Calculated properties

Crystal; Space group; Case; Theory; Remark; Result
Co interstitial in a-Zn2SiO4; -; charge +2, mean over cells' lowest sites; r2SCAN; "this method missed its lab check; a learned potential made the glass"; distance from Co to its nearest atom 1.97 Å
cubic C; Fd-3m; substitutional Co on the C site at the 90° Shockley partial dislocation, Burgers vector 1/6⟨112⟩, line along ⟨110⟩, glide plane (111), core structure: glide set, with the double-period reconstruction, one defect per 10.1 Å of line; r2SCAN; -; "distance from Co to its nearest atom (in the bulk, charge 0) 1.73 Å; Löwdin charge of Co (in the bulk, charge 0) 0.88 e; Hirshfeld moment of Co (in the bulk, charge 0) 0.50 μB; relaxation volume (in the bulk, charge 0) 7.9 Å³"
Co interstitial in a-Al2SiO5; -; charge +2, mean over cells' lowest sites; r2SCAN; "this method missed its lab check; a learned potential made the glass"; distance from Co to its nearest atom 1.96 Å
Co interstitial in a-TiSi2O6; -; charge +1, mean over cells' lowest sites; r2SCAN; "this method missed its lab check; a learned potential made the glass; charge or spin leaves the guest in some cells"; distance from Co to its nearest atom 1.92 Å
extra Co atom in OSG (SiCOH) with a CH3:Si ratio of 1:3; -; charge +2, mean over cells' lowest sites; r2SCAN; "this method missed its lab check; the glass is a bond-switching model"; distance from Co to its nearest atom 2.07 Å
one additional Co atom in an H-free amorphous SiOC network with 9% C; -; charge 0, mean over cells' lowest sites; r2SCAN; "this method missed its lab check; the glass is a bond-switching model"; distance from Co to its nearest atom 1.97 Å
Co interstitial in a-ZrSiO4; -; charge -1, mean over cells' lowest sites; r2SCAN; "this method missed its lab check; a learned potential made the glass"; distance from Co to its nearest atom 1.88 Å